* amorphous indium gallium zinc oxide with an atomic ratio of In:Ga:Zn = 1:3:6, O atom (bonded to 1 In and 3 Zn; 3.10 Å from the defect) at an O vacancy holding two H (charge +2; as one H on metal and a hydroxyl; the missing O was bonded to 4 Zn; nearest metals Zn at 1.8 Å, Zn at 2.1 Å, Zn at 2.7 Å, Zn at 2.9 Å and Ga at 3.5 Å): LAK on r2SCAN geometries (remark: such values missed their lab check; a learned potential made the glass) quadrupole coupling C_Q of ¹⁷O -1.60 MHz
* vapor-phase conversion of VOCl3 and CH3 into VOCl2 and CH3Cl by an abstraction mechanism: ωB97X-D3(BJ) reaction entropy at 298 K and 1 bar 23.8 J/(mol K), zero-point contribution to the reaction enthalpy 15.2 kJ/mol